formula & space group & case & theory & remark & magnetic moment [μB per atom] \\
\hline
La4Ni3Pt3Mn2Si8 & No. 5 & - & HSE06 & - & 0.4 \\
CsRb3Ir2Cl2Br10 & Pmm2 & - & r2SCAN & - & 0.1 \\
CoVO4 & No. 63 & (100) surface, thickness t = 8.1 Å & r2SCAN+rVV10 & doubtful & 0.2 \\
CrIr2Zn & No. 123 & (110) surface, thickness t = 5.8 Å & PBEsol+SOC & doubtful & 0.2 \\
CoNiCu4 & No. 8 & (010) surface, thickness t = 6.1 Å & LDA & - & 0.3 \\
Hf2IrRhCo2Ga2 & No. 115 & - & OFR2 & - & 0.3 \\
PtV2Te6 & No. 12 & 2D sheet, 2 ML & HSE06+D3(BJ) & - & 0.4 \\
FeTlO3 & No. 148 & - & PBEsol+SOC & not the ground state & 0.5 \\
Ta6Cr5Mn & No. 71 & (001) surface, thickness t = 6.5 Å & HISS & - & 1.0 \\
Hf2IrCo2 & P4/mbm & (100) surface, 9.9 Å film & r2SCAN & - & 0.4 \\
Mg4MnPd5 & No. 123 & (110) surface, thickness t = 4.3 Å & r2SCAN+rVV10 & not the ground state & 0.5 \\
RhNi4 & I4/mmm & (001) surface, 8.7 Å film & PBEsol & - & 0.7 \\
CrCoPt2 & No. 123 & - & PBEsol & doubtful & 0.3 \\
Cu2FeAlO4 & No. 164 & - & r2SCAN & - & 0.6 \\
La2FeCoSn2N2 & P-4m2 & - & HSE06 & - & 0.5 \\
MnFe2Ni3 & No. 38 & (110) surface, thickness t = 4.9 Å & r2SCAN & - & 2.1 \\
MnAu3 & No. 139 & (100) surface, thickness t = 6.0 Å & HSE06 & - & 1.2 \\
Fe2PdMnCo5 & Cm & - & PBEsol & doubtful & 0.9 \\
HoCd2 & No. 191 & - & r2SCAN+SOC & - & 1.3 \\
MnPd4Al5 & P4/mmm & (110) surface, 6.4 Å film & PBEsol & - & 0.3 \\
NiCu & C2/m & - & vdW-DF-cx & - & 0.1 \\
SrFeCoSi2 & - & (100)-oriented slab, thickness of about 12 Å, with substitution of the outermost Sr by Eu & r2SCAN & doubtful & 0.7 \\
Fe8Ni2In3Ga & No. 6 & - & PBEsol & - & 1.3 \\
Ba2TbSbO6 & No. 225 & (110) surface, thickness t = 6.0 Å & HSEsol & - & 0.6 \\
RbMgCrF6 & No. 149 & (11-20) surface, thickness t = 5.2 Å & PBEsol & - & 0.3 \\
ZrCo2Ni4 & No. 139 & (101) surface, thickness t = 7.3 Å & BEEF-vdW & - & 0.6 \\
NaLiNiO2 & No. 156 & - & r2SCAN & - & 0.4 \\
ScFeGe & No. 139 & (100) surface, thickness t = 7.8 Å & vdW-DF & - & 0.3 \\
Ni2AuCu & No. 119 & (100) surface, thickness t = 3.7 Å & r2SCAN & doubtful & 0.4 \\
RuIr2Co2 & No. 164 & (10-10) surface, thickness t = 9.2 Å & LDA & - & 0.6 \\
FeCo4Ni7 & No. 2 & (001) surface, thickness t = 12.0 Å & r2SCAN & - & 1.3 \\
Nb7Fe6 & R-3m & (10-11) surface, 12.6 Å film & r2SCAN+rVV10 & - & 1.1 \\